Calculated properties

- ordered In0.4Al0.6As (Cm): PBEsol unit-cell parameter a 7.147 Å, lattice parameter b 20.63 Å, lattice parameter c 4.125 Å
- titanium(II) sulfide (P6_3/mmc), (10-10) face, 11.1 Å thick: PBEsol specific surface energy 1.30 J m⁻²
- tetragonal γ-lithium aluminum oxide, neutral oxygen self-interstitial, 32 atoms per supercell: HSE03 theoretical largest gap near E_F 5.979 eV, theoretical E_LUMO − E_HOMO 5.979 eV
- palladium ditelluride (Pa-3): PW91 (remark: doubtful: it includes the strain energy of another functional's geometry) heat of formation -0.27 eV/atom [experiment: PdTe2 (P-3m1): formation enthalpy = -75.75 kJ/mol (298.15 K, solution calorimetry)]
- ordered Mg0.5Zn0.5O (R-3m): PBEsol CBM effective mass 0.27 m₀
- FePt, (110) film, about 8 Å thick, with Mo for the outermost Fe: PBE (remark: doubtful) electron work function 4.82 eV
- Ti4PdPt3Sn3Si (R3m): AM05 CBM effective mass 1.40 m₀
- PbSnSi2Ge4 (Cm): PET-OMAD-S (machine-learned potential) heat of formation 0.12 eV/atom
- Ga3Ta12Ge (Fm-3): MACE-MPA-0 (machine-learned potential) transverse wave speed c_T in a polycrystalline solid 2.164 km/s, Debye temperature derived from elastic moduli 280.2 K
- Al5InAs5P (Cm): PBE (remark: doubtful: it includes the strain energy of another functional's geometry) heat of formation -0.47 eV/atom
- ordered GaTe0.25Se0.25S0.5, neutral sulfur vacancy defect (site 1 of 2) in a sheet, 32 atoms per supercell: r2SCAN (remark: doubtful) E_vac − E_CBM 4.61 eV
- Al6CaSr3O13 (R3m): rigid-ion Morse (force field) cell volume per atom 15.7 Å³/atom
- ScKBr4 (Cmmm), (010) face, 15.9 Å thick: PBE E_vac − E_CBM 4.40 eV
- Cd3SSeTe (Imm2), (100) face, 8.9 Å thick: PBEsol+D3(BJ) (remark: doubtful: it includes the strain energy of another functional's geometry) specific surface energy 0.57 J m⁻²
- scheelite zirconium germanate, gallium-for-germanium substitution, 1-in-4 replacement: LAK net spin magnetic moment per cell 1 μ_B, maximum spin magnetic moment on a single atom 0.112 μ_B
- rutile vanadium dioxide (P4_2/mnm): r2SCAN near-Fermi-level density of states (DOS, window half-width ≈ 0.4 eV) 0.447 states/eV per atom, spin polarization near the Fermi level 99.21 %, maximum spin magnetic moment on a single atom 0.878 μ_B